| Compound | Space group | System | Functional | Remark | Result | experiment |
|---|---|---|---|---|---|---|
| AuAgBr2 | R3m | - | DFT-PBEsol | doubtful | c 20.54 Å | - |
| LiSc2Ga2 | P4/mbm | -1.2% biaxial strain in the (100) plane | DFT (r2SCAN) | - | c 4.061 Å; density 4.131 g/cm^3; mean nearest-neighbour distance 2.699 Å; shortest Sc–neighbor distance in the first coordination shell 2.797 Å; distance from scandium to the furthest atom in its first coordination sphere 3.634 Å; (100) out-of-plane strain 1.125 % | - |
| tetragonal HNiSnSr | P4/nmm, tetragonal | under biaxial strain of +2.4% in the (100) plane | DFT (LDA) | - | c 8.100 Å; density 5.902 g/cm^3; mean nearest-neighbour distance 2.463 Å; shortest Ni–neighbor distance in the first coordination shell 2.469 Å; distance from nickel to the furthest atom in its first coordination sphere 2.488 Å; (100) out-of-plane strain -1.360 % | - |
| hexagonal AlBN$_2$ | P$\bar{6}$m2, hexagonal | - | rVV10 | doubtful | c 6.539 Å | - |
| trigonal GeO$_8$Si$_3$ | P3, trigonal | under biaxial strain of -2% in the (11$\bar{2}$0) plane | DFT-PBEsol | - | c 8.580 Å; density 2.510 g/cm^3; mean nearest-neighbour distance 1.617 Å; shortest Ge–neighbor distance in the first coordination shell 1.706 Å; distance from germanium to the furthest atom in its first coordination sphere 1.738 Å; (11$\bar{2}$0) out-of-plane strain 0.800 % | - |
| rhombohedral AlAs$_5$Ga$_2$In$_2$ | R3m, rhombohedral | -0.5% axial strain in the [11$\bar{2}$0] direction | DFT-PBEsol | - | c 50.68 Å; density 5.148 g/cm^3; mean nearest-neighbour distance 2.485 Å; shortest As–neighbor distance in the first coordination shell 2.443 Å; distance from arsenic to the furthest atom in its first coordination sphere 2.635 Å; average transverse strain 0.134 % | - |
| tetragonal CuO$_2$Sn | P4mm, tetragonal | - | PBE+D3(BJ) | doubtful | c 4.060 Å | - |
| tetragonal platinous sulfide | - | under biaxial strain of -3% in the (100) plane | DFT-PBEsol | - | c 5.886 Å; density 10.63 g/cm^3; mean nearest-neighbour distance 2.270 Å; shortest Pt–neighbor distance in the first coordination shell 2.263 Å; distance from platinum to the furthest atom in its first coordination sphere 2.292 Å; (100) out-of-plane strain 2.995 % | unstrained PtS (P42/mmc): density 10.04 g/cm³ (300 K); unstrained PtS (cooperite, P42/mmc): a = 3.47, c = 6.12 Å |
| AgPb3 | I4/mmm | +0.75% biaxial strain in the (100) plane | DFT-PBEsol | - | c 9.603 Å; density 11.37 g/cm^3; mean nearest-neighbour distance 3.325 Å; shortest Ag–neighbor distance in the first coordination shell 3.323 Å; distance from silver to the furthest atom in its first coordination sphere 3.403 Å; (100) out-of-plane strain -1.348 % | - |
| hexagonal BeGeN$_2$ | P$\bar{6}$m2, hexagonal | - | PBE+D3(BJ) | - | c 5.234 Å; density 4.331 g/cm^3 | - |
| hexagonal C$_2$NbTa | P$\bar{6}$m2, hexagonal | under biaxial strain of -1.2% in the (10$\bar{1}$0) plane | DFT-PBE | - | c 10.59 Å; density 10.96 g/cm^3; mean nearest-neighbour distance 2.210 Å; shortest Ta–neighbor distance in the first coordination shell 2.176 Å; distance from tantalum to the furthest atom in its first coordination sphere 2.312 Å; (10$\bar{1}$0) out-of-plane strain 0.730 % | - |
| CuAu-I-type AsGa$_2$Sb | - | under biaxial strain of +1.5% in the (100) plane | DFT (r2SCAN) | - | c 5.991 Å; density 5.303 g/cm^3; mean nearest-neighbour distance 2.543 Å; shortest As–neighbor distance in the first coordination shell 2.508 Å; distance from arsenic to the furthest atom in its first coordination sphere 2.530 Å; (100) out-of-plane strain -0.711 % | - |